Simulation summary

When a C atom (in C10H24MoN3; bonded to 3 H and C; one of 6 alike) of the adsorbed product of the step O-H* + Mo(NtBu)2(NMe2)2 → O-Mo(NtBu)2(NMe2)* + HNMe2 on (0001)-oriented α-Al2O3 with its surface hydroxylated to 15.3 bridging OH per nm² (adsorbate coverage of 0.73 per nm²) is calculated with r2SCAN on r2SCAN+rVV10 geometries (remark: the product may have lower forms), the ground-state Bader charge of C is 0.06 e, the Q_Bader of C (final state, incl. core-hole charge) is -1.10 e, the core-hole-induced increase in the adsorbate's Bader electron count (overestimates CT) is 0.11 and the difference between the highest and lowest initial-state C 1s shifts of like atoms is 0.24 eV.

When tricarbonyl(2,3-dimethylbutadiene)ruthenium adsorbed on amorphous TiO2 with 4.1 OH per nm² (1.46 nm² cell, gas at 10 Pa) is calculated with transition-state theory on rev-vdW-DF2//r2SCAN+rVV10 (remark: not checked against measurements; one patch of a glass that a learned potential made), the common logarithm of the fraction of sites occupied by the intact molecule at equilibrium at 250 °C, disregarding reactions is -7.3.

When a C atom (in C4H13HfN2O; bonded to 3 H and N; C-N 1.47 Å; one of 3 alike) of the adsorbed product of the step O-Hf(C5H5)(NMe2)2* + H2O → O-Hf(NMe2)2(OH)* + CpH (earlier: HfCp(NMe2)3 binds at O-H and loses NMe2 as HNMe2) on α-cristobalite SiO2 (101) with silanol number α_OH = 4.9 nm⁻² (single silanols) (adsorbate coverage of 0.61 per nm²) is calculated with PBEsol ΔSCF on r2SCAN+rVV10 geometries (remark: not checked against measurements; the product may have lower forms), the ΔBE(C 1s) vs. C bonded to 3 H and 1 N in HfCp(NMe2)3(g) is 0.23 eV.

We ran B2GP-PLYP-D3(BJ)//ωB97X-D3(BJ) on gaseous YBr2(NH2) (name: amidodibromoyttrium) (remark: not checked against measurements) and found that its vertical ionisation energy (VIE) is 9.83 eV, its adiabatic ionization energy is 9.07 eV, its vertical first electron affinity is 0.95 eV, its EA_ad is 1.10 eV and its VDE of the anion is 1.25 eV.

We ran ωB97M-V//ωB97X-D3(BJ) on the gas-phase addition MoO2Cl2 + HI → MoO(OH)Cl2I and found that its Eckart-barrier tunneling enhancement factor at the highest saddle point at 100 °C is 2.2, its Eckart-barrier tunneling enhancement factor at the highest saddle point at 200 °C is 1.6, its Eckart-barrier tunneling enhancement factor at the highest saddle point at 300 °C is 1.4 and its Eckart-barrier tunneling enhancement factor at the highest saddle point at 400 °C is 1.3.

We ran DFT (PBEsol) on a 4-atom Co cluster on monolayer h-BN (lowest form found, unreacted with the surface) (remark: the same calculation in r2SCAN+rVV10 missed its lab check; a cluster changed between flat and heaped in this method) and found that its E_b = [n E_adatom/slab − E_cluster/slab − (n − 1) E_slab]/n is 2.10 eV, its ΔE for detaching one adatom to infinite separation on the surface is 3.51 eV, its E_form per atom (vs. bulk metal) is 2.82 eV, its cohesive energy per atom of the adsorbed cluster, including its bonding to the surface, vs. free atoms (positive = bound) is 3.00 eV and its fragmentation energy into adsorbed clusters of 2 and 2 atoms is 3.33 eV.

When an F atom (no bond to the surface; accepting 3 H bonds from N) of reacted XeF2 (split into Xe (with no bond to the surface), F (with no bond to the surface) and F (on Al)) on AlN(0001), with NH2 on three in four of the top Al atoms and NH3 on the rest (coverage 1.00 per nm²) is calculated with r2SCAN on r2SCAN+rVV10 geometries (remark: the slab has an unscreened polarization field; other products may be lower), the ground-state Bader charge of F is -0.81 e, the Q_Bader of F (final state, incl. core-hole charge) is -0.01 e and the core-hole-induced increase in the adsorbate's Bader electron count (overestimates CT) is 0.19.

We ran r2SCAN+rVV10 on the reaction PH3(g) + H* → PH2* + H2(g) (exchange with a surface group; the two bonds swap partners) at a surface Si atom on H-terminated Si0.5Ge0.5(001)-(2×1), pseudomorphically strained to Si (−2.0%) (surface cell area 2.36 nm²) (remark: one random arrangement of the alloy) and found that its zero-point vibrational energy (ZPVE) correction to the barrier height, measured from the adsorbed state is -0.09 eV, its ΔE_ZPE of the TS with respect to the separated reactants is -0.05 eV, its ΔZPE_ads before reaction is 0.05 eV and its change in zero-point energy from the separated reactants to the separated products is -0.10 eV.